Simulation summary

[r2SCAN+rVV10] Ba2GaGe [Amm2, #38]: energy of formation = -0.63 eV/atom
[r²SCAN] TaPd5 [C2/m, #12]: shear modulus = 80 GPa, Young's modulus = 213 GPa